PBEsol+SOC run on Ti3MoCo2Si3 (Amm2), (010) facet, 5.4 Å thick layer (remark: doubtful: it includes the strain energy of another functional's geometry) finished: surface energy γ = 2.90 J m⁻²